DFT results

LDA predicts that Mn2As2Se5S3 (No. 1) (remark: doubtful: it includes the strain energy of another functional's geometry) has an energy of mixing from MnAsSe4 and MnAsS4 in the C2/m structure of 8.573 meV/atom.